Q: What does r2SCAN on r2SCAN+rVV10 geometries give for a surface O atom (bonded to Ti, and to Hf of the adsorbate; accepting an H bond from O; 0.1 Å above the adsorbate-free surface's top heavy atom) beside reacted Hf(NMe2)4 (turned into C8H25HfN4 (with H from the slab, on O and Ti)) on (001)-oriented anatase TiO2 after surface hydroxylation (4.7 × 10¹⁴ terminal OH groups/cm²) (coverage 0.78 per nm²) (remark: the real surface's full reconstruction is left out; other products may be lower)?
A: The ground-state QTAIM charge of O is -1.14 e and the q_Bader(O) with the core hole (hole charge included) is -0.73 e.

Q: What does r2SCAN on r2SCAN+rVV10 geometries give for a surface O atom (bonded to H, and to O of the adsorbate; accepting an H bond from O, donating an H bond to O; 0.1 Å above the adsorbate-free surface's top heavy atom) beside reacted atomic O (turned into HO2 (with OH from the slab, on Si)) on OH-terminated α-quartz SiO2(0001) with 9.7 OH nm⁻² as geminal silanols (coverage 0.70 per nm²) (remark: other products may be lower)?
A: The ground-state QTAIM charge of O is -0.71 e.

Task: estimate the r2SCAN on r2SCAN+rVV10 geometries result for a surface O atom (bonded to 2 H and Hf; 0.2 Å above the adsorbate-free surface's top heavy atom) beside intact adsorbed MoOCl4 on hydroxylated monoclinic HfO2(-111) surface (2.3 terminal OH/nm², 2.3 bridging OH/nm²) (coverage 0.76 per nm²) (remark: partly dissociated, with a bond stretched by over 18%; a bond of the surface opens).
Answer: ground-state QTAIM charge of O -1.34 e and q_Bader(O) with the core hole (hole charge included) -0.89 e

Task: estimate the DFT-r2SCAN result for Zr incorporated on the Zn sublattice (ZrZn) in wurtzite ZnO (P63mc) (charge +2, atom: O with 1 Zr at 1.99 Å and 3 Zn at 2.08 Å, 2.0 Å from the defect).
Answer: O Bader charge q (ground state) -1.29 e and shift in the QTAIM atomic charge of O from its value in the defect-free crystal -0.02 e